When the reaction N-H* + HfCp(NMe2)3 → N-Hf(C5H5)(NMe2)2* + HNMe2 (HfCp(NMe2)3 = (cyclopentadienyl)tris(dimethylamido)hafnium) on amorphous Si3N4 surface with 4.3 F atoms and 4.3 NH groups per nm² (lateral cell area: 1.16 nm²) is calculated with r²SCAN+rVV10 (remark: its edge-sharing tetrahedra may be unusually reactive; one patch of a glass that a learned potential made; other bonds change too; the slab has a lower form), the length of the new Hf-N bond in the product is 1.97 Å.